Computed values

* BaV3O8 (P21/m), (001) surface, ending in O over Ba: r2SCAN+U outer atoms move out from slab middle (O) 0.10 Å
* tetragonal Ti5Te4 (titanium telluride) (I4/m), (310)-oriented surface, terminated by Te over Ti, Te and Ti: r2SCAN outer atoms move out from slab middle (Te) 0.03 Å
* ZrNbCo2 (P21/m), (001) surface, ending in Zr over Co: r2SCAN outer atoms move out from slab middle (Zr) -0.20 Å
* trigonal Pd25Ge9 (palladium germanide) (P-3), (10-10)-oriented surface, terminated by Pd over Pd and Pd4Ge3: r2SCAN outer atoms move out from slab middle (Pd) -0.26 Å
* orthorhombic Cu3SnF8 (copper tin fluoride) (C222), (101)-oriented surface, terminated by CuF2 over CuSnF4: r2SCAN outer atoms move out from slab middle (Cu) -0.03 Å
* TiIrSi (Pnma), (100) surface, ending in Ti over Ir: r2SCAN outer atoms move out from slab middle (Ti) -0.30 Å
* tetragonal intermetallic HfFe4Al8(110) surface (I4/mmm), terminated by a half-occupied layer of Fe over 2 Al: r2SCAN outer atoms move out from slab middle (Fe) -0.16 Å
* orthorhombic SrCaTi2O6 (strontium calcium titanium oxide) (Pmc21), (210)-oriented surface, terminated by O over O and O: r2SCAN outer atoms move out from slab middle (O) 0.19 Å
* rhombohedral intermetallic Sr2CaAg2Al7(01-12) surface (R-3m), terminated by AgAl2 over Sr: r2SCAN outer atoms move out from slab middle (Ag) -0.18 Å, outer atoms move out from slab middle (Al) -0.17 Å
* X1-La2O5Si(10-1) surface, terminated by O over O and La: r2SCAN outer atoms move out from slab middle (O) -0.21 Å
* orthorhombic intermetallic ScPtZn(001) surface (Cmcm), terminated by a half-occupied layer of Zn over ScPt: r2SCAN outer atoms move out from slab middle (Zn) -0.12 Å
* InIrO4 (P21/c), (001) surface, ending in O over O and InIr: r2SCAN outer atoms move out from slab middle (O) -0.08 Å
* 1T-Se2V(01-13) surface (P-3m1), terminated by Se over V: r2SCAN+rVV10 outer atoms move out from slab middle (Se) -0.04 Å
* triclinic InGa7O12 (indium gallium oxide) (P-1), (100)-oriented surface, terminated by O over Ga, O and Ga: r2SCAN outer atoms move out from slab middle (O) 0.06 Å
* orthorhombic BiBrSe(101) surface (Pnma), terminated by Br over Br and Bi: r2SCAN+rVV10 outer atoms move out from slab middle (Br) 0.01 Å
* CrB-type ScSi(001) surface, terminated by ScSi over ScSi: r2SCAN outer atoms move out from slab middle (Sc) -0.01 Å, outer atoms move out from slab middle (Si) 0.12 Å
* monoclinic C3H6N7NaO2(10-1) surface (C2/c), terminated by a half-occupied layer of Na over N: r2SCAN+rVV10 outer atoms move out from slab middle (Na) -0.29 Å
* cubic MgO6Pb2Te(100) surface (Fm-3m), terminated by a half-occupied layer of Pb2O2 over MgTeO4: r2SCAN outer atoms move out from slab middle (O) 0.05 Å, outer atoms move out from slab middle (Pb) -0.32 Å
* tetragonal intermetallic YZnSn2(112) surface (P4/nmm), terminated by Sn over Y2Zn2Sn2: r2SCAN outer atoms move out from slab middle (Sn) 0.11 Å
* ZrCoSi (Pnma), (001) surface, ending in Zr over Si: r2SCAN outer atoms move out from slab middle (Zr) -0.21 Å
* brownmillerite-type In2O5Sr2(010) surface, terminated by a half-occupied layer of O over O: r2SCAN outer atoms move out from slab middle (O) -0.36 Å
* orthorhombic Co2Mn3O8 (cobalt manganese oxide) (Pmn21), (110)-oriented surface, terminated by O over Mn (out of MnO), O (out of MnO2), MnO (out of MnO2), O (out of MnO), O and MnO: r2SCAN+U outer atoms move out from slab middle (O) 0.06 Å
* orthorhombic BaMgPSbSr(010) surface (Cmc21), terminated by Ba over P: r2SCAN+rVV10 outer atoms move out from slab middle (Ba) -0.31 Å
* monoclinic Ni5Ge (nickel germanide) (C2/m), (11-2)-oriented surface, terminated by Ni5Ge over Ni5Ge: r2SCAN outer atoms move out from slab middle (Ni) -0.04 Å, outer atoms move out from slab middle (Ge) 0.07 Å
* orthorhombic C12H12HoNaO12(001) surface (C2221), terminated by O over O and O: r2SCAN+rVV10 outer atoms move out from slab middle (O) -0.39 Å
* cubic Y3GaC (yttrium gallium carbide) (Pm-3m), (110)-oriented surface, terminated by a half-occupied layer of Y over YGaC: r2SCAN outer atoms move out from slab middle (Y) -0.52 Å
* tetragonal intermetallic TiAu2(101) surface (I4/mmm), terminated by a half-occupied layer of Ti over Au: r2SCAN outer atoms move out from slab middle (Ti) -0.45 Å
* orthorhombic ZrS3 (zirconium sulfide) (Cmcm), (010)-oriented surface, terminated by 2 S over Zr: r2SCAN+rVV10 outer atoms move out from slab middle (S) 0.01 Å
* hexagonal intermetallic YMgZn(10-10) surface (P-62m), terminated by Y over Zn: r2SCAN outer atoms move out from slab middle (Y) -0.20 Å
* Fe2MnGe (P4/mmm), (111) surface, ending in Fe2MnGe over Fe2MnGe: r2SCAN outer atoms move out from slab middle (Mn) 0.10 Å, outer atoms move out from slab middle (Ge) 0.21 Å, outer atoms move out from slab middle (Fe) -0.04 Å
* orthorhombic intermetallic Gd2Ni2In(110) surface (Cmmm), terminated by a half-occupied layer of In over Ni: r2SCAN outer atoms move out from slab middle (In) -0.08 Å
* defect chalcopyrite CdGa2Te4(110) surface (I-4), terminated by a half-occupied layer of CdGa over Te: r2SCAN+rVV10 outer atoms move out from slab middle (Ga) -0.57 Å, outer atoms move out from slab middle (Cd) -1.06 Å